1. ReSTe (F-43m): HSE theoretical Eg 0.57 eV
2. monoclinic O14Sc3Ta2Y3 (No. 5): GGA-PBEsol theoretical Eg 3.46 eV
3. tetragonal CaCoMoO6Sr (No. 82): SevenNet-l3i5 (machine-learned potential) average volume per atom 12.4 Å³/atom
4. monoclinic CdHg4MgS6 (No. 8), +0.8% uniaxial strain along [100]: GGA-PBEsol average volume per atom 24.9 Å³/atom
5. CoPt3Ni2Si3 (Imm2), +1.5% uniaxial strain along [001]: r²SCAN longest Ni–X distance (X = first-shell neighbor) 2.843 Å, average lateral strain -0.675 %
6. pseudobrookite-type aluminum titanate, +1% uniaxial strain along [001]: r²SCAN hole conductivity effective mass (directional harmonic mean) 1.075 m_e, total energy per atom referenced to zero strain 0.636 meV/atom, σ_uniaxial (tensile > 0) 2.292 GPa
7. Co2HfGe2 (I4/mmm): HSE theoretical Eg 0.00 eV
8. cubic Fe3Mo (No. 223), on the lattice of CrFe3: r²SCAN (remark: doubtful) B0 243 GPa